We ran r²SCAN on Al9BaPt [P6_3/mmc, no. 194] and found that its volume per atom is 19 Å^3/atom.
When AsHf2N [P6_3/mmc, no. 194] is calculated with r²SCAN, the volume per atom is 15 Å^3/atom.
We ran r²SCAN on RhSb2Sc [P-3m1, no. 164] and found that its volume per atom is 22 Å^3/atom.
When BOS [P1] is calculated with r²SCAN+rVV10, the volume per atom is 15 Å^3/atom.
When Br6CsInU [P-31c, no. 163] is calculated with r²SCAN+U, the volume per atom is 46 Å^3/atom.
When Ag2FeSc8 [C2/m, no. 12] is calculated with r²SCAN, the volume per atom is 21 Å^3/atom.
When dititanium carbide [P-3m1, no. 164] is calculated with r²SCAN, the volume per atom is 13 Å^3/atom.
When RbPu3Br8 [Pm-3m] is calculated with r²SCAN+rVV10, the volume per atom is 33 Å^3/atom.
When K2ThRe2N6 [C2/m] is calculated with r²SCAN, the volume per atom is 19 Å^3/atom.
We ran r²SCAN on Au3Ti4W [P4/mmm, no. 123] and found that its volume per atom is 17 Å^3/atom.
We ran r²SCAN on As2PSe3Y6 [C2/m, no. 12] and found that its volume per atom is 24 Å^3/atom.
We ran r²SCAN on CoCuLaP2 [I-4m2, no. 119] and found that its volume per atom is 17 Å^3/atom.
When Ca2NiIrZn [Imm2] is calculated with r²SCAN, the volume per atom is 19 Å^3/atom.
We ran r²SCAN on AgAlCaGa2 [I-4m2, no. 119] and found that its volume per atom is 20 Å^3/atom.
We ran r²SCAN on Al4Ba2PdPt3 [P-4m2, no. 115] and found that its volume per atom is 21 Å^3/atom.
When Ag2F6Sr [P2_1/m, no. 11] is calculated with r²SCAN, the volume per atom is 15 Å^3/atom.